{"compound": "CaF2", "space_group": "Fm-3m", "system": "(111) surface, 15.6 Å film", "experiment": "CaF2 (Fm-3m): ionisation energy = 11.96 eV (printed as work function, Fermi energy plus half the gap)", "method": "r2SCAN", "ionisation energy [eV]": 8.52}
{"compound": "AgKSb₂S₄ (1 0 0) surface", "space_group": "C2, monoclinic", "system": "10.2-Å-thick slab", "method": "PBE+D3", "ionisation energy [eV]": 4.95}
{"compound": "Hf3ZrSe8", "space_group": "P2/m", "system": "sheet, 2 layers", "method": "optB88-vdW", "ionisation energy [eV]": 5.74}
{"compound": "TiPBr", "system": "sheet", "method": "LDA", "remark": "doubtful", "ionisation energy [eV]": 5.54}
{"compound": "Mg6SiSnGe", "space_group": "Imm2", "system": "(100) surface, 6.9 Å film", "method": "HSE06", "remark": "doubtful: the step to a band edge, which was taken from another method's bands, may not hold here", "ionisation energy [eV]": 4.27}
{"compound": "ordered Hf₀.₅Ti₀.₅O₂ (1 0 0) surface", "space_group": "C2/m, monoclinic", "system": "15.1-Å-thick slab", "method": "PBEsol", "ionisation energy [eV]": 6.00}
{"compound": "AlB₂N₃ (1 0 0) surface", "space_group": "I-4m2, tetragonal", "system": "5.4-Å-thick slab", "method": "PBEsol", "ionisation energy [eV]": 5.62}
{"compound": "Al₃P₂As (0 1 0) surface", "space_group": "Imm2, orthorhombic", "system": "17.6-Å-thick slab", "method": "PBEsol", "ionisation energy [eV]": 5.49}